DFT results

We ran SevenNet-l3i5 (machine-learned potential) on MoRu6Co3 (space group P3m1) and found that its volume is 13.4 Å³ per atom.
When MnPb4 (space group Fmmm) is calculated with r2SCAN meta-GGA (remark: not the ground state), the volume is 29.7 Å³ per atom.
When ordered Ga0.5Al0.5As0.5Sb0.5 (space group Pmc21) is calculated with GGA-PBEsol, the volume is 25.8 Å³ per atom.
When CoNiCu4Al4 (space group Cm) (at a pressure of 3 GPa) is calculated with CHGNet 0.3.0 (machine-learned potential), the volume is 13.0 Å³ per atom.